Simulation summary

ZnCo in P4/mmm, No. 123 | r²SCAN | cell volume per atom: 12.1 Å^3/atom
monoclinic ScOF in P21/c | r²SCAN | calculated density: 3.88 g cm⁻³ | decomposition energy ΔE$_{d}$ (compound minus competing phases): -28 meV/atom | E$_{coh}$: 6.64 eV per atom
2M-WS2 in C2/m, no spin | r2SCAN+rVV10 | calculated density: 7.49 g cm⁻³ | E$_{coh}$: 5.59 eV per atom | N(E$_{F}$): 0.318 per eV per atom [lab value: WS2 (P63/mmc): cohesive energy = 5.71 eV per atom (heats of formation); WS2 (hexagonal, P63/mmc): density = 7.5 g/cm³ (298 K)]
BaCa2LaMnFeNb2O12 in Cc | r2SCANh | calculated band gap E$_{g}$: 1.76 eV
Sn$_{2}$OS$_{3}$ in I4$_{1}$/acd, No. 142 | r2SCAN+rVV10 | calculated density: 3.61 g cm⁻³ | decomposition energy ΔE$_{d}$ (compound minus competing phases): 238 meV/atom | E$_{coh}$: 3.81 eV per atom
Pb2SbF in R-3m | r2SCAN+rVV10 | enthalpy of formation: -0.88 eV per atom
Ti3VMn2C in P4/mmm | r²SCAN | bulk modulus K: 114 GPa
HgNa$_{2}$SiO$_{4}$ in Pc, No. 7 | r²SCAN | magnetic moment: 0.00 μ_B/atom
Rb2HgSn in Cmcm | r²SCAN | calculated density: 4.86 g cm⁻³ | decomposition energy ΔE$_{d}$ (compound minus competing phases): -10 meV/atom | E$_{coh}$: 1.62 eV per atom
Zn$_{2}$La$_{2}$BN$_{3}$ in Imm2, No. 44 | r²SCAN | cell volume per atom: 16.4 Å^3/atom
Ga8C in Fmm2 | r²SCAN | calculated density: 5.75 g cm⁻³ | decomposition energy ΔE$_{d}$ (compound minus competing phases): 34 meV/atom | E$_{coh}$: 3.34 eV per atom | N(E$_{F}$): 0.14 per eV per atom
Ga$_{2}$CoMn in P4/mmm, No. 123, (102) facet | r²SCAN | work function φ: 4.65 eV
RuInAs2 in P21/c, no spin | r2SCAN+rVV10 | calculated density: 7.98 g cm⁻³ | E$_{coh}$: 4.19 eV per atom | N(E$_{F}$): 0.141 per eV per atom
RaMn2N2 in P-3m1 | r²SCAN | magnetic moment: 0.00 μ_B/atom
Nb$_{3}$Ti$_{2}$C in C2, No. 5 | r²SCAN | enthalpy of formation: -0.36 eV per atom
Nb$_{3}$TeI$_{6}$Br in P3m1, No. 156 | HSE06 | calculated E$_{g}$^dir: 1.16 eV
Sc$_{2}$Mn$_{2}$Se$_{5}$ in C2/c, No. 15 | r2SCAN+rVV10 | calculated density: 5.00 g cm⁻³ | decomposition energy ΔE$_{d}$ (compound minus competing phases): 30 meV/atom | E$_{coh}$: 4.69 eV per atom
Sr2RhO5 in Pnma, transition: Néel | HSE06 fit to orders (remark: from a doubtful fit) | Curie–Weiss temperature Θ$_{CW}$ from a spin-model fit to HSE06 energies of magnetic orders: 41 K
TcTiPb$_{2}$O$_{6}$ in C2/m, No. 12 | r²SCAN | magnetic moment: 0.00 μ_B/atom
tetragonal LiYO2 in I41/amd | a fit to the RPA's screening (on r2SCAN's bands) | screening parameter μ: 1.37 Å⁻¹
CdBr$_{2}$Cl$_{3}$ in P1, No. 1, (01$\bar{1}$) facet | r2SCAN+rVV10 | surface energy: 0.21 J m-2
Ga$_{2}$Mo$_{2}$C in P6$_{3}$/mmc, No. 194 | r²SCAN | calculated density: 7.89 g cm⁻³ | decomposition energy ΔE$_{d}$ (compound minus competing phases): 22 meV/atom | E$_{coh}$: 5.06 eV per atom | N(E$_{F}$): 0.35 per eV per atom
WHfO$_{5}$ in P4/nmm, No. 129 | r2SCAN+rVV10 | calculated density: 7.16 g cm⁻³ | decomposition energy ΔE$_{d}$ (compound minus competing phases): 123 meV/atom | E$_{coh}$: 7.06 eV per atom
TiZrO$_{3}$ in P2$_{1}$, No. 4 | r2SCAN+U | magnetic moment: 0.00 μ_B/atom